Calculated properties

According to HISS, H at an interstitial site in low-density amorphous InGaZnO4, ρ = 5.24 g cm⁻³ (site-averaged) (remark: a learned potential made the glass; not checked against measurements) has a minimum single-hop proton migration barrier to another O, q = +1 of 0.78 eV.